Computed values

Within r²SCAN+rVV10 with HSE06 band edges, Hf on Bi's site in rhombohedral Bi2Se3 [R-3m] (in the growth that favours it most, with chemical potentials relative to the elements of -3.17 eV for Hf and 0 eV for Bi) (remark: not checked against measurements) is found to have a formation energy (charge +1, Fermi level at VBM) of -0.29 eV and a formation energy ΔE$_{f}$ with the Fermi level at the center of the bandgap of 0.11 eV. Pb incorporated on the Mg sublattice (PbMg) in normal spinel magnesium aluminum oxide (growth conditions chosen to minimise the dopant's formation energy, chemical potentials of -1.39 eV (Pb) and -5.14 eV (Mg) referenced to the elements) was studied in r²SCAN with HSE06 band edges (remark: not checked against measurements), where its formation energy (charge +2, Fermi level at VBM) equals -2.99 eV, its formation energy (charge +1, Fermi level at VBM) equals -0.43 eV, its formation energy (charge 0, Fermi level at VBM) equals 2.96 eV and its formation energy ΔE$_{f}$ with the Fermi level at the center of the bandgap equals 2.96 eV.